Computed values

InPS3Se (P1) | revTPSS (remark: doubtful: it includes the strain energy of another functional's geometry) | formation energy -0.34 eV per atom
WRh7 (#225) | PET-MAD-S 1.6 (machine-learned potential) | formation energy -0.09 eV per atom